Q: What does DFT (r2SCAN) give for Ag₅CuV₂O₈ (space group P1)?
A: The ΔEf is -1.29 eV atom⁻¹.

Task: estimate the r2SCAN+rVV10 result for K₂Au₂TiTe₄ (space group P4₂/mcm).
Answer: ΔEf -0.76 eV atom⁻¹

Task: estimate the DFT (r2SCAN) result for Ta2NiRh2Ir3 (space group P-4m2).
Answer: ΔEf -0.65 eV atom⁻¹

Q: What does DFT (r2SCAN) give for ReFeP (space group Pnma)?
A: The ΔEf is -0.27 eV atom⁻¹.

Q: What does r2SCAN+U give for AgMo₃O₁₀ (space group Pnna)?
A: The ΔEf is -1.58 eV atom⁻¹.

Task: estimate the DFT (r2SCAN) result for Al₈Ge (space group I4/mmm).
Answer: ΔEf 0.07 eV atom⁻¹

Task: estimate the hybrid DFT (HSE06) result for Al₂ZrSn₄O₁₃ (space group P2/m).
Answer: ΔEf -2.30 eV atom⁻¹

Q: What does r2SCAN+rVV10 give for Na₃HI₂ (space group Cmcm) (no spin)?
A: The ΔEf is -1.04 eV atom⁻¹.

Task: estimate the DFT (r2SCAN) result for D03 NdMg₃.
Answer: ΔEf -0.15 eV atom⁻¹

Task: estimate the r2SCAN+rVV10 result for CsAuTlIn₃ (space group P4/nmm).
Answer: ΔEf -0.24 eV atom⁻¹

Q: What does DFT (r2SCAN) give for Ni₆CuGe (space group Fm3̄m)?
A: The ΔEf is -0.09 eV atom⁻¹.

Task: estimate the DFT (r2SCAN) result for LaAlO₃ (space group Imma).
Answer: ΔEf -3.62 eV atom⁻¹
Experiment gives LaAlO3 (perovskite, R-3c) a formation enthalpy of -1801.6 kJ/mol, or -3.7345 eV/atom (298 K).